DFT results

compound & space group & functional & result \\
\hline
triclinic Cd$_{4}$As$_{3}$P$_{5}$ & P1 & revM06 & calculated E$_{g}$^dir 3.521 eV \\
rhombohedral Zr$_{5}$C$_{4}$O & R$\bar{3}$m & r2SCAN meta-GGA & elastic tensor component C$_{33}$ 396.4 GPa; elastic tensor component C$_{44}$ 146.3 GPa; ν (Hill average) 0.215; longitudinal sound velocity v$_{l}$ (polycrystalline) 7.958 km/s; speed of sound (shear waves, polycrystal) 4.792 km/s; Debye temperature (elastic) 672.0 K \\